First-principles data

amorphous oxide of Ga and Zn in the atomic ratio 1:5, O vacancy (charge +1; the missing O was bonded to 1 Ga and 2 Zn; nearest metals Ga at 1.8 Å, Zn at 2.0 Å, Zn at 2.7 Å, Zn at 2.8 Å and Zn at 2.8 Å); DFT (r2SCAN) (remark: not checked against measurements; a learned potential made the glass; this form is never the stable one in HSE06); standard deviation σ of the entire In, Ga and H hyperfine pattern in ESR: 73.4 mT; rms EPR linewidth ΔB_rms (whole pattern, In, Ga and H hyperfine structure, top-contributing nucleus left out): 1.0 mT; spin participation ratio (as a fraction of a cell of about 150 atoms): 0.044
amorphous oxide of Ga and Zn in the atomic ratio 5:1, O vacancy holding one H (charge 0; as H on metal; the missing O was bonded to 3 Ga; nearest metals Ga at 1.9 Å, Ga at 1.9 Å, Ga at 2.0 Å, Ga at 3.6 Å and Zn at 3.7 Å); DFT (r2SCAN) (remark: not checked against measurements; a learned potential made the glass; this form is never the stable one in HSE06); standard deviation σ of the entire In, Ga and H hyperfine pattern in ESR: 69.3 mT; rms EPR linewidth ΔB_rms (whole pattern, In, Ga and H hyperfine structure, top-contributing nucleus left out): 48.6 mT; spin participation ratio (as a fraction of a cell of about 170 atoms): 0.041
amorphous In-Ga-Zn oxide (In:Ga:Zn = 3:1:2), interstitial H (charge 0; as H on metal; nearest metals Zn at 1.7 Å, Zn at 1.9 Å, In at 2.7 Å, Ga at 3.1 Å and In at 3.3 Å); LAK on r2SCAN geometries (remark: not checked against measurements; a learned potential made the glass; the structure isn't a minimum in HSE06; this form is never the stable one in HSE06); standard deviation σ of the entire In, Ga and H hyperfine pattern in ESR: 16.2 mT; rms EPR linewidth ΔB_rms (whole pattern, In, Ga and H hyperfine structure, top-contributing nucleus left out): 6.9 mT; spin participation ratio (as a fraction of a cell of about 170 atoms): 0.037
reduced-density amorphous InGaZnO4 (ρ = 5.53 g cm⁻³), O vacancy (charge +1; the missing O was bonded to 2 Ga and 3 Zn; nearest metals Ga at 1.6 Å, Zn at 2.3 Å, Zn at 2.4 Å, Ga at 2.4 Å and Zn at 2.4 Å); LAK on r2SCAN geometries (remark: not checked against measurements; a learned potential made the glass; this form is never the stable one in HSE06); standard deviation σ of the entire In, Ga and H hyperfine pattern in ESR: 70.0 mT; rms EPR linewidth ΔB_rms (whole pattern, In, Ga and H hyperfine structure, top-contributing nucleus left out): 14.0 mT; spin participation ratio (as a fraction of a cell of about 170 atoms): 0.046
amorphous oxide of In and Zn in the atomic ratio 1:5, interstitial H (charge 0; as H on metal; nearest metals Zn at 1.6 Å, Zn at 1.8 Å, In at 2.7 Å, Zn at 2.9 Å and Zn at 2.9 Å); LAK on r2SCAN geometries (remark: not checked against measurements; a learned potential made the glass; the structure isn't a minimum in HSE06; this form is never the stable one in HSE06); standard deviation σ of the entire In, Ga and H hyperfine pattern in ESR: 13.8 mT; rms EPR linewidth ΔB_rms (whole pattern, In, Ga and H hyperfine structure, top-contributing nucleus left out): 7.9 mT; spin participation ratio (as a fraction of a cell of about 150 atoms): 0.070
amorphous oxide of In and Zn in the atomic ratio 1:2, interstitial H (charge 0; as H on metal; nearest metals Zn at 1.7 Å, In at 2.0 Å, Zn at 2.3 Å, In at 2.8 Å and In at 2.9 Å); DFT (r2SCAN) (remark: not checked against measurements; a learned potential made the glass; the structure isn't a minimum in HSE06; this form is never the stable one in HSE06); standard deviation σ of the entire In, Ga and H hyperfine pattern in ESR: 24.3 mT; rms EPR linewidth ΔB_rms (whole pattern, In, Ga and H hyperfine structure, top-contributing nucleus left out): 11.7 mT; spin participation ratio (as a fraction of a cell of about 160 atoms): 0.063
amorphous In-Ga-Zn oxide (In:Ga:Zn = 2:1:1), O vacancy (charge +1; the missing O was bonded to 1 In, 2 Ga and 1 Zn; nearest metals Ga at 1.8 Å, Ga at 1.9 Å, In at 2.2 Å, Zn at 2.2 Å and In at 3.7 Å); HSE06 on r2SCAN geometries (remark: not checked against measurements; a learned potential made the glass; this form is never the stable one in HSE06); standard deviation σ of the entire In, Ga and H hyperfine pattern in ESR: 82.2 mT; rms EPR linewidth ΔB_rms (whole pattern, In, Ga and H hyperfine structure, top-contributing nucleus left out): 31.8 mT; spin participation ratio (as a fraction of a cell of about 170 atoms): 0.082
amorphous In-Ga-Zn oxide (In:Ga:Zn = 1:1:2), O vacancy holding one H (charge 0; as H on metal; the missing O was bonded to 2 Ga and 1 Zn; nearest metals In at 1.9 Å, Zn at 2.2 Å, Ga at 2.7 Å, In at 3.0 Å and Ga at 3.1 Å); DFT (r2SCAN) (remark: not checked against measurements; a learned potential made the glass; it may ionize in a larger cell; this form is never the stable one in HSE06); standard deviation σ of the entire In, Ga and H hyperfine pattern in ESR: 412.5 mT; rms EPR linewidth ΔB_rms (whole pattern, In, Ga and H hyperfine structure, top-contributing nucleus left out): 11.3 mT; spin participation ratio (as a fraction of a cell of about 160 atoms): 0.043
amorphous In-Ga-Zn oxide (In:Ga:Zn = 3:1:1), O vacancy (charge +1; the missing O was bonded to 3 In; nearest metals In at 2.1 Å, In at 2.1 Å, In at 2.1 Å, Ga at 3.5 Å and In at 3.8 Å); DFT (r2SCAN) (remark: not checked against measurements; a learned potential made the glass; this form is never the stable one in HSE06); standard deviation σ of the entire In, Ga and H hyperfine pattern in ESR: 153.8 mT; rms EPR linewidth ΔB_rms (whole pattern, In, Ga and H hyperfine structure, top-contributing nucleus left out): 95.7 mT; spin participation ratio (as a fraction of a cell of about 170 atoms): 0.078
amorphous In-Ga-Zn-O (In:Ga:Zn = 5:1:6), interstitial H (charge 0; as H on metal; nearest metals Ga at 1.8 Å, Zn at 2.6 Å, Zn at 2.7 Å, Ga at 2.7 Å and In at 3.1 Å); DFT (r2SCAN) (remark: not checked against measurements; a learned potential made the glass; this form is never the stable one in HSE06); standard deviation σ of the entire In, Ga and H hyperfine pattern in ESR: 17.9 mT; rms EPR linewidth ΔB_rms (whole pattern, In, Ga and H hyperfine structure, top-contributing nucleus left out): 7.9 mT; spin participation ratio (as a fraction of a cell of about 160 atoms): 0.023
amorphous In-Ga-Zn-O (In:Ga:Zn = 2:3:1), O vacancy holding one H (charge 0; as H on metal; the missing O was bonded to 1 In and 2 Ga; nearest metals In at 2.0 Å, Zn at 2.2 Å, In at 3.1 Å, Ga at 3.2 Å and Ga at 3.2 Å); LAK on r2SCAN geometries (remark: not checked against measurements; a learned potential made the glass; this form is never the stable one in HSE06); standard deviation σ of the entire In, Ga and H hyperfine pattern in ESR: 453.6 mT; rms EPR linewidth ΔB_rms (whole pattern, In, Ga and H hyperfine structure, top-contributing nucleus left out): 21.8 mT; spin participation ratio (as a fraction of a cell of about 170 atoms): 0.038
amorphous In-Ga-Zn-O (In:Ga:Zn = 1:2:1), O vacancy (charge +1; the missing O was bonded to 1 In, 1 Ga and 1 Zn; nearest metals Ga at 1.9 Å, Zn at 2.0 Å, In at 2.9 Å, Ga at 3.1 Å and Ga at 3.2 Å); LAK on r2SCAN geometries (remark: not checked against measurements; a learned potential made the glass; this form is never the stable one in HSE06); standard deviation σ of the entire In, Ga and H hyperfine pattern in ESR: 94.5 mT; rms EPR linewidth ΔB_rms (whole pattern, In, Ga and H hyperfine structure, top-contributing nucleus left out): 6.6 mT; spin participation ratio (as a fraction of a cell of about 170 atoms): 0.034
amorphous oxide of In and Zn in the atomic ratio 1:1, interstitial H (charge 0; as H on metal; nearest metals Zn at 1.7 Å, In at 2.1 Å, Zn at 2.4 Å, Zn at 2.9 Å and In at 3.0 Å); HSE06 on r2SCAN geometries (remark: not checked against measurements; a learned potential made the glass; the structure isn't a minimum in HSE06; this form is never the stable one in HSE06); standard deviation σ of the entire In, Ga and H hyperfine pattern in ESR: 29.7 mT; rms EPR linewidth ΔB_rms (whole pattern, In, Ga and H hyperfine structure, top-contributing nucleus left out): 16.6 mT; spin participation ratio (as a fraction of a cell of about 160 atoms): 0.042
a-Ga2O3, O vacancy holding two H (charge +1; as one H on metal and a hydroxyl; the missing O was bonded to 3 Ga; nearest metals Ga at 2.0 Å, Ga at 2.2 Å, Ga at 2.6 Å, Ga at 2.7 Å and Ga at 2.9 Å); DFT (r2SCAN) (remark: not checked against measurements; a learned potential made the glass; this form is never the stable one in HSE06); standard deviation σ of the entire In, Ga and H hyperfine pattern in ESR: 115.1 mT; rms EPR linewidth ΔB_rms (whole pattern, In, Ga and H hyperfine structure, top-contributing nucleus left out): 10.5 mT; spin participation ratio (as a fraction of a cell of about 180 atoms): 0.025
amorphous oxide of Ga and Zn in the atomic ratio 1:1, O vacancy (charge +1; the missing O was bonded to 1 Ga and 2 Zn; nearest metals Ga at 1.8 Å, Zn at 2.1 Å, Zn at 2.2 Å, Ga at 2.9 Å and Ga at 3.3 Å); HSE06 on r2SCAN geometries (remark: not checked against measurements; a learned potential made the glass; this form is never the stable one in HSE06); standard deviation σ of the entire In, Ga and H hyperfine pattern in ESR: 45.2 mT; rms EPR linewidth ΔB_rms (whole pattern, In, Ga and H hyperfine structure, top-contributing nucleus left out): 4.1 mT; spin participation ratio (as a fraction of a cell of about 160 atoms): 0.044
amorphous oxide of Ga and Zn in the atomic ratio 1:2, O vacancy holding one H (charge 0; as H on metal; the missing O was bonded to 1 Ga and 3 Zn; nearest metals Zn at 1.7 Å, Zn at 1.9 Å, Zn at 2.3 Å, Ga at 2.7 Å and Zn at 3.3 Å); LAK on r2SCAN geometries (remark: not checked against measurements; a learned potential made the glass; this form is never the stable one in HSE06); standard deviation σ of the entire In, Ga and H hyperfine pattern in ESR: 94.2 mT; rms EPR linewidth ΔB_rms (whole pattern, In, Ga and H hyperfine structure, top-contributing nucleus left out): 0.7 mT; spin participation ratio (as a fraction of a cell of about 160 atoms): 0.047
amorphous oxide of In and Ga in the atomic ratio 1:5, O vacancy (charge +1; the missing O was bonded to 3 Ga; nearest metals Ga at 1.7 Å, Ga at 2.7 Å, Ga at 2.7 Å, Ga at 3.2 Å and Ga at 3.3 Å); DFT (r2SCAN) (remark: not checked against measurements; a learned potential made the glass; this form is never the stable one in HSE06); standard deviation σ of the entire In, Ga and H hyperfine pattern in ESR: 161.5 mT; rms EPR linewidth ΔB_rms (whole pattern, In, Ga and H hyperfine structure, top-contributing nucleus left out): 26.5 mT; spin participation ratio (as a fraction of a cell of about 180 atoms): 0.020
amorphous In-Ga-Zn-O (In:Ga:Zn = 1:4:1), O vacancy (charge +1; the missing O was bonded to 3 Ga; nearest metals Ga at 1.7 Å, Ga at 1.9 Å, Ga at 2.6 Å, Zn at 3.4 Å and Ga at 3.4 Å); DFT (r2SCAN) (remark: not checked against measurements; a learned potential made the glass; this form is never the stable one in HSE06); standard deviation σ of the entire In, Ga and H hyperfine pattern in ESR: 59.4 mT; rms EPR linewidth ΔB_rms (whole pattern, In, Ga and H hyperfine structure, top-contributing nucleus left out): 23.2 mT; spin participation ratio (as a fraction of a cell of about 170 atoms): 0.041
amorphous oxide of Ga and Zn in the atomic ratio 2:1, O vacancy holding one H (charge 0; as H on metal; the missing O was bonded to 3 Ga; nearest metals Ga at 1.6 Å, Ga at 2.1 Å, Ga at 2.1 Å, Zn at 3.4 Å and Ga at 3.5 Å); HSE06 on r2SCAN geometries (remark: not checked against measurements; a learned potential made the glass; this form is never the stable one in HSE06); standard deviation σ of the entire In, Ga and H hyperfine pattern in ESR: 67.3 mT; rms EPR linewidth ΔB_rms (whole pattern, In, Ga and H hyperfine structure, top-contributing nucleus left out): 51.6 mT; spin participation ratio (as a fraction of a cell of about 170 atoms): 0.050
amorphous In-Ga oxide (In:Ga = 2:1), O vacancy holding one H (charge 0; as H on metal; the missing O was bonded to 2 In and 1 Ga; nearest metals Ga at 1.9 Å, In at 2.2 Å, In at 2.3 Å, In at 3.4 Å and In at 3.5 Å); LAK on r2SCAN geometries (remark: not checked against measurements; a learned potential made the glass; this form is never the stable one in HSE06); standard deviation σ of the entire In, Ga and H hyperfine pattern in ESR: 581.0 mT; rms EPR linewidth ΔB_rms (whole pattern, In, Ga and H hyperfine structure, top-contributing nucleus left out): 11.1 mT; spin participation ratio (as a fraction of a cell of about 180 atoms): 0.026
amorphous In-Ga-Zn-O (In:Ga:Zn = 1:3:2), O vacancy holding one H (charge 0; as H on metal; the missing O was bonded to 1 In and 2 Ga; nearest metals Ga at 1.6 Å, Ga at 1.9 Å, In at 2.5 Å, Zn at 3.3 Å and In at 3.5 Å); DFT (r2SCAN) (remark: not checked against measurements; a learned potential made the glass; it may ionize in a larger cell; this form is never the stable one in HSE06); standard deviation σ of the entire In, Ga and H hyperfine pattern in ESR: 128.1 mT; rms EPR linewidth ΔB_rms (whole pattern, In, Ga and H hyperfine structure, top-contributing nucleus left out): 80.6 mT; spin participation ratio (as a fraction of a cell of about 170 atoms): 0.039
amorphous In-Ga-Zn-O (In:Ga:Zn = 1:3:6), O vacancy (charge +1; the missing O was bonded to 1 In, 2 Ga and 1 Zn; nearest metals Ga at 1.7 Å, Zn at 1.9 Å, In at 2.5 Å, Ga at 2.7 Å and Ga at 3.0 Å); DFT (r2SCAN) (remark: not checked against measurements; a learned potential made the glass; it may ionize in a larger cell; this form is never the stable one in HSE06); standard deviation σ of the entire In, Ga and H hyperfine pattern in ESR: 56.2 mT; rms EPR linewidth ΔB_rms (whole pattern, In, Ga and H hyperfine structure, top-contributing nucleus left out): 25.0 mT; spin participation ratio (as a fraction of a cell of about 150 atoms): 0.138
amorphous In-Ga-Zn-O (In:Ga:Zn = 3:2:1), O vacancy (charge +1; the missing O was bonded to 3 In; nearest metals In at 2.1 Å, In at 2.4 Å, In at 3.2 Å, In at 3.3 Å and Ga at 3.5 Å); DFT (r2SCAN) (remark: not checked against measurements; a learned potential made the glass; it may ionize in a larger cell; this form is never the stable one in HSE06); standard deviation σ of the entire In, Ga and H hyperfine pattern in ESR: 239.0 mT; rms EPR linewidth ΔB_rms (whole pattern, In, Ga and H hyperfine structure, top-contributing nucleus left out): 93.3 mT; spin participation ratio (as a fraction of a cell of about 170 atoms): 0.137
amorphous In-Ga-Zn-O (In:Ga:Zn = 2:1:3), O vacancy holding one H (charge 0; as H on metal; the missing O was bonded to 3 In and 1 Zn; nearest metals In at 2.0 Å, In at 2.1 Å, Zn at 2.4 Å, Zn at 3.2 Å and Zn at 3.2 Å); DFT (r2SCAN) (remark: not checked against measurements; a learned potential made the glass; it may ionize in a larger cell; this form is never the stable one in HSE06); standard deviation σ of the entire In, Ga and H hyperfine pattern in ESR: 297.0 mT; rms EPR linewidth ΔB_rms (whole pattern, In, Ga and H hyperfine structure, top-contributing nucleus left out): 23.7 mT; spin participation ratio (as a fraction of a cell of about 160 atoms): 0.071
amorphous oxide of In and Zn in the atomic ratio 1:3, O vacancy (charge +1; the missing O was bonded to 4 Zn; nearest metals Zn at 1.9 Å, Zn at 2.1 Å, Zn at 2.3 Å, Zn at 2.4 Å and Zn at 3.4 Å); DFT (r2SCAN) (remark: not checked against measurements; a learned potential made the glass; the structure isn't a minimum in HSE06; it may ionize in a larger cell; this form is never the stable one in HSE06); standard deviation σ of the entire In, Ga and H hyperfine pattern in ESR: 12.7 mT; rms EPR linewidth ΔB_rms (whole pattern, In, Ga and H hyperfine structure, top-contributing nucleus left out): 10.1 mT; spin participation ratio (as a fraction of a cell of about 150 atoms): 0.102
amorphous In-Ga-Zn-O (In:Ga:Zn = 2:1:2), O vacancy holding one H (charge 0; with one electron trapped on metals); LAK on r2SCAN geometries (remark: not checked against measurements; a learned potential made the glass; such forms are almost never the stable ones; most sites may ionize in a larger cell); rms width of the whole ESR spectrum from In, Ga and H hyperfine splittings (mean of 5 sites): 374.1 mT; minimum standard deviation of the full EPR spectrum due to In, Ga and H hyperfine coupling among 5 sites: 106.0 mT; square root of the second central moment of the full In, Ga and H EPR hyperfine pattern, maximum over 5 sites: 713.5 mT; site-to-site scatter (1σ, 5 sites) in the standard deviation of the entire EPR pattern arising from In, Ga and H hyperfine interactions: 267.0 mT
amorphous oxide of In and Ga in the atomic ratio 1:2, O vacancy (charge +1; the missing O was bonded to 4 Ga; nearest metals Ga at 1.9 Å, Ga at 2.3 Å, Ga at 2.3 Å, Ga at 2.4 Å and Ga at 3.2 Å); LAK on r2SCAN geometries (remark: not checked against measurements; a learned potential made the glass; this form is never the stable one in HSE06); standard deviation σ of the entire In, Ga and H hyperfine pattern in ESR: 84.4 mT; rms EPR linewidth ΔB_rms (whole pattern, In, Ga and H hyperfine structure, top-contributing nucleus left out): 4.7 mT; spin participation ratio (as a fraction of a cell of about 180 atoms): 0.036